Calculated properties

ThRuP₈ (P3̄1c, No. 163), La on the Th site (La(Th)); the study of a defect (r2SCAN, against HSE06's band edges); ΔHf of the defect at EF = E_VBM + Eg/2 in its most favorable growth limit 0.75 eV
AgMg₂InS₄ (Cmmm, No. 65), Mg on the In site (Mg(In)); the study of a defect (r2SCAN+rVV10, against HSE06's band edges); ΔHf of the defect at EF = E_VBM + Eg/2 in its most favorable growth limit 0.36 eV